Crystal	Case	Method	Remark	Core-level Zr 3d5/2 binding energy (from the vacuum level of the adsorbate-free surface, calibrated to one measured line) [eV]
hydroxyl-covered monoclinic ZrO2(001) with a bridging OH density of 7.5 × 10¹⁴ cm⁻²	surface Zr atom (bonded to 6 O, and to O of the adsorbate; 1.1 Å below the adsorbate-free surface's top heavy atom) beside the adsorbed product of the step O-H* + Ti(OiPr)4 → O-Ti(OiPr)3* + iPrOH, coverage 0.93 per nm²	PBEsol ΔSCF on r2SCAN+rVV10 geometries	its lab check passed, but had no case like this; its calibration, in a metal, may not carry over; the product may have lower forms; less sure for a transition metal in a compound	186.13